First-principles data

hexagonal Zr5Si3N (P63/mcm, No. 193), Sb-for-Si substitution (Sb_Si), 1 in 12; rVV10 (remark: doubtful: it includes the strain energy of another functional's geometry); ΔE_sub: 0.69 eV